First-principles data

Formula	Space group	Case	Method	Result
SrRu0.5V0.5O3	Pm-3m	disordered solid solution	r²SCAN+U	heat of mixing -17.4 meV/atom; symmetric Margules parameter W -0.348 eV per shared site; spin magnetisation per atom 0.25 μB per atom; density 5.96 g/cm3; deviation from Vegard's law, (V − V_Vegard)/V_Vegard 0.1 %
Hf2.25Nb0.75Si2	P4/mbm	disordered solid solution	DFT (r2SCAN)	heat of mixing -19.4 meV/atom; symmetric Margules parameter W -0.172 eV per shared site; density 10.1 g/cm3; deviation from Vegard's law, (V − V_Vegard)/V_Vegard -0.4 %
Ga0.754In0.246P	F-43m	disordered solid solution	r²SCAN+rVV10	heat of mixing 17.6 meV/atom; symmetric Margules parameter W 0.190 eV per shared site; density 4.35 g/cm3; deviation from Vegard's law, (V − V_Vegard)/V_Vegard -0.1 %
Mn0.375In0.625N	P63mc	disordered solid solution	DFT (r2SCAN)	heat of mixing 90.4 meV/atom; symmetric Margules parameter W 0.772 eV per shared site; density 6.31 g/cm3; deviation from Vegard's law, (V − V_Vegard)/V_Vegard 1.8 %
Cu1.5Ni1.5Pt	Pm-3m	disordered solid solution	DFT (r2SCAN)	heat of mixing 36.2 meV/atom; symmetric Margules parameter W 0.193 eV per shared site; spin magnetisation per atom 0.36 μB per atom; density 12.86 g/cm3; deviation from Vegard's law, (V − V_Vegard)/V_Vegard 0.2 %
Rh0.5Fe1.5MnAl	I4mm	disordered solid solution	DFT (r2SCAN)	heat of mixing 45.6 meV/atom; symmetric Margules parameter W 0.487 eV per shared site; spin magnetisation per atom 0.00 μB per atom; density 6.90 g/cm3; deviation from Vegard's law, (V − V_Vegard)/V_Vegard 0.4 %
Sr2.25Ca0.75SiO	Pnma	random alloy	r²SCAN+rVV10	heat of mixing 15.7 meV/atom; symmetric Margules parameter W 0.140 eV per shared site; density 3.73 g/cm3; deviation from Vegard's law, (V − V_Vegard)/V_Vegard 0.3 %
La0.762Nd0.238AlO3	Pm-3m	random alloy	DFT (r2SCAN)	heat of mixing 0.2 meV/atom; symmetric Margules parameter W 0.006 eV per shared site; density 6.62 g/cm3; deviation from Vegard's law, (V − V_Vegard)/V_Vegard 0.1 %